DFT results

LAK on r²SCAN geometries predicts that an O atom (bonded to 1 In and 2 Zn; 3.60 Å from the defect) at an O vacancy holding one H (charge +1; as H on metal; the missing O was bonded to 2 In and 1 Ga; nearest metals Ga at 1.7 Å, In at 2.1 Å, Zn at 3.3 Å, In at 3.4 Å and In at 3.6 Å) in amorphous InGaZnO4 of low density (4.75 g/cm³) (remark: such values missed their lab check; a learned potential made the glass; includes a lasting rearrangement of the glass) has a quadrupole coupling C_Q of ¹⁷O of 3.54 MHz.